dissociation of adsorbed CO into adsorbed C and O atoms on Mo(110) with 7.1 preadsorbed CO per nm², cell cross-section 1.12 nm^2; harmonic transition-state theory on r²SCAN+rVV10//rev-vdW-DF2 (remark: the same calculation in rev-vdW-DF2 missed its lab check on clean surfaces' barriers; the barrier may be too high, as the path starts above the reactants' lowest state; any barrier to entering the layer is left out); log10 of the reaction probability per collision from the gas (300 °C, if the layer doesn't block it): 0.0
AlMe3 adsorbed on GaAs(100)-(2×2), ending in As-S pairs, undissociated, 0.78 molecules/nm²; ωB97M-V//r²SCAN+rVV10 (remark: not checked against measurements; counts from the monomer, though the vapour can be largely dimers; at best metastable, as a reacted form is lower in r2SCAN+rVV10); adsorption energy (negative if bound): -1.02 eV
reaction IrHCl(g) → IrCl(g) + H(g); PBE0-D3(BJ)//ωB97X-D3(BJ) (remark: not checked against measurements); bond dissociation energy at 0 K: 2.85 eV
bixbyite In2O3, P-for-O substitution, charge state +1, C1 symmetry; PBEsol at r²SCAN's lattice; bond length P-O (at the defect): 1.700 Å
underdense amorphous InGaZnO4 of density 5.24 g/cm³, O atom (bonded to 1 In and 2 Zn at 1.86 to 2.05 Å), pristine structure from quench run 3; r²SCAN with semicore states (remark: such values missed their lab check; a learned potential made the glass); quadrupole coupling C_Q of ¹⁷O: 4.41 MHz
neutral B atom interacting with a neutral La atom in vacuum, lowest-energy electronic state found; scalar-relativistic r²SCAN; highest occupied orbital energy (0.15 Å apart): -1.58 eV; highest occupied orbital energy (0.2 Å apart): -2.67 eV; highest occupied orbital energy (0.25 Å apart): -3.21 eV; highest occupied orbital energy (0.3 Å apart): -3.21 eV; highest occupied orbital energy (0.35 Å apart): -3.25 eV; highest occupied orbital energy (0.4 Å apart): -3.24 eV
amorphous indium gallium zinc oxide with an atomic ratio of In:Ga:Zn = 1:2:1, Zn atom (bonded to 4 O at 1.93 to 2.04 Å), pristine structure from quench run 1; LAK on r²SCAN geometries (remark: such values missed their lab check; a learned potential made the glass); quadrupole coupling C_Q of ⁶⁷Zn: 34.4 MHz
thermal ALD of Ni2Si on Ni-terminated δ-Ni2Si(100) (b < a < c setting) using Ni(CO)4 followed by Si3H8, doses: 10 Pa for 2 s then 100 Pa for 10 s, with 5 s purges; a mean-field microkinetic model on RPBE//rev-vdW-DF2 (worse than guessing on published processes) (remark: this model missed its lab check; growth from the precursor alone may be false; the model has no sink for the precursor's carbon, so any that stays limits growth; saturation is unsure, as dense layers rebuild the surface; unlimited, CVD-like growth from an endless supply of gas, off the film's composition, with solid C favoured; the amount may depend on the film's assumed reach); net Ni growth per cycle (100 °C): 140 atoms/nm²; net Si growth per cycle (100 °C): 280 atoms/nm²
amorphous ternary oxide containing indium and gallium in a mole ratio of 3 to 1, O atom (bonded to 3 Ga; 3.38 Å from the defect) at interstitial H (charge +1; as a hydroxyl; nearest metals In at 2.4 Å, Ga at 2.6 Å, In at 2.7 Å, In at 2.9 Å and Ga at 3.2 Å); r2SCAN (remark: such values missed their lab check; a learned potential made the glass); quadrupole coupling C_Q of ¹⁷O: 3.27 MHz; field-gradient asymmetry η: 0.11
Zr(NMe2)4 adsorbed on α-cristobalite SiO2(101) with 4.9 single silanols per nm², coverage 0.61 per nm², reacted: ZrC8H26N4 (with H2 from the surface, on O); ωB97M-V//r²SCAN+rVV10 (remark: the same calculation in r2SCAN+rVV10 missed its lab check; other products may be lower); reactive adsorption energy from the gas (negative if exothermic): -3.00 eV
antipolar Pbca-Hf0.5Zr0.5O2 with 6.25% of the host cations replaced by cerium, unstressed, disorder represented by a single Hf15Zr15Ce2O64 quasirandom cell; r²SCAN+rVV10; mean Bader charge of Ce: 2.41 e; mean Bader charge of Hf: 2.73 e; mean Bader charge of Zr: 2.69 e; mean Bader charge of O: -1.35 e
SiH3(NMe2) adsorbed on hydroxylated anatase TiO2(001), with 4.7 terminal OH per nm², undissociated, 0.78 molecules/nm²; ωB97M-V//r²SCAN+rVV10 (remark: not checked against measurements; the real surface's reconstruction is left out); adsorption energy (negative if bound): -1.05 eV